## amorphous InGaZnO4 of low density (5.24 g/cm³), O atom (bonded to 2 In and 2 Ga; 3.58 Å from the defect) at interstitial H (charge -1; as a hydroxyl; nearest metals Ga at 2.4 Å, Zn at 2.8 Å, In at 2.9 Å, Ga at 3.0 Å and Ga at 3.2 Å)
r²SCAN results
remark: not checked against measurements; a learned potential made the glass; it may ionize in a larger cell; metals trap two of the electrons, and in HSE06 such forms are almost never as stable as charge +1; includes a lasting rearrangement of the glass; without the cell's charged background, about 0.2 eV higher per unit of positive charge; with the core hole its sign may differ
initial-state O 1s binding-energy shift (relative to its element's mean in the defect-free film): 0.23 eV
initial-state O 1s binding-energy shift (relative to the same atom without the defect): 0.03 eV

## amorphous SiO₂ with 4.1 OH/nm², reaction O-H* + MoOCl4 → O-MoOCl3* + HCl, 1.45 nm² cell
rev-vdW-DF2//r²SCAN+rVV10 results
remark: r2SCAN+rVV10 missed its lab check on barriers; one patch of a glass that a learned potential made; the slab has a lower form
activation barrier (from the adsorbed state): 0.49 eV
transition-state energy (relative to the separated reactants): -0.28 eV

## gaseous MnI(CO)5, name: pentacarbonyliodomanganese
B2GP-PLYP-D3(BJ)//ωB97X-D3(BJ) results
remark: not checked against measurements; the double hybrid and the other functionals disagree; an electronic state is unsure
vertical ionization energy: 9.26 eV

## Si(111) with a full monolayer of CH₃ in on-top sites, C atom (in CO2; bonded to 2 O, and to C of the surface) of reacted CO2 (turned into C2H3O2 (with CH3 from the slab, on Si)), coverage 0.87 per nm²
r²SCAN+rVV10 results
remark: other products may be lower
shortest bond length C-O: 1.21 Å
longest bond length C-O: 1.33 Å
bond length C-C (to the surface): 1.50 Å
height above the adsorbate-free surface's top heavy atom: 0.8 Å

## deposition of Mo(s) from MoOCl₃(g) and 3/2 H₂O(g), releasing 5/4 O₂(g) and 3 HCl(g)
ωB97M-V with measured sublimation enthalpies results
remark: this method missed its lab check
reaction enthalpy at 298 K: 5.27 eV

## gaseous Ni(NMe2)2⁻, anion of: bis(dimethylamido)nickel
ωB97M-V//ωB97X-D3(BJ) results
ground-state spin multiplicity: 2

## gaseous WCl4Br, name: bromotetrachlorotungsten
binary-encounter-Bethe (BEB) theory on Hartree-Fock orbitals with an ωB97M-V threshold results
remark: not checked against measurements; its ionization threshold is unsure; Hartree-Fock's electronic state may differ from DFT's
total electron-impact ionization cross section at 70 eV: 19.3 Å²
total electron-impact ionization cross section at 100 eV: 18.6 Å²
total electron-impact ionization cross section at 200 eV: 14.5 Å²
total electron-impact ionization cross section at 500 eV: 8.39 Å²
total electron-impact ionization cross section at 1000 eV: 5.05 Å²

## alpha-aluminum oxide (#167), complex formed by a C atom occupying an Al lattice site and an O self-interstitial, charge -1, C1 symmetry, local vibrational mode: the highest of 3, shared by the defect's O and C
RPBE at r²SCAN's lattice results
remark: its lab check passed, but had no case like this
harmonic wavenumber: 1957 cm-1